DFT (PBEsol) gives YPd2Al3 (P6/mmm, no. 191) (same cell size and shape as YCu2Al3) a phonon-limited resistivity at 300 K of 15.0 μΩ cm. HISS gives chalcopyrite CdSiAs2 ((100) in-plane biaxial strain of +2%, no out-of-plane cell relaxation) a lowest optical phonon at the zone centre (negative if imaginary) of 61.23 cm⁻¹. PET-OMAD-S (machine-learned potential) gives LaAgMgIn4 (P4/mmm, no. 123) a shear modulus (Hill average) of 28.33 GPa, a Young's modulus (Hill average) of 72.71 GPa, an elastic constant C11 of 92.14 GPa, an elastic constant C12 of 25.47 GPa, an elastic constant C13 of 41.41 GPa and an elastic constant C33 of 107.6 GPa. BEEF-vdW gives HfRuSi (Pnma, no. 62) a volume of 15.9 Å³ per atom. DFT (PBEsol) gives Sc3C (R-3c) (on the lattice of Sc3O) (remark: doubtful) a resistivity from phonons at 300 K (in the basal plane) of 133.9 μΩ cm, a resistivity from phonons at 300 K (along c) of 120.0 μΩ cm, an electron-phonon coupling constant λ of 0.530 and an electrons' mean free path at 300 K of 1.511 nm. r2SCAN meta-GGA predicts that TaIr5Al4 (P4/mmm, no. 123) has a phonon-limited resistivity at 300 K of 4.9 μΩ cm. PET-OMat-S (machine-learned potential) gives K2YBiSeS3 (Pm, no. 6) a transverse speed of sound in a polycrystal of 2.420 km/s and an elastic Debye temperature of 263.4 K. SCAN gives ZrAuInSn (Pmmm, no. 47) a formation energy of -0.48 eV per atom.